DFT results

perovskite barium metastannate (element: O, temperature: 1200, vacancies: 2) was studied in PET-MAD, by classical dynamics (remark: an upper limit), where its log₁₀ of the oxygen self-diffusion coefficient (or its upper limit) from molecular dynamics with a universal machine-learning potential at 1200 K with 2% of O sites vacant equals -7.43 cm²/s and its log₁₀ of the MD-simulated 1200 K O ionic conductivity σ (O vacancy fraction 2%, universal MLIP, may be an upper limit) equals -1.92 S/cm.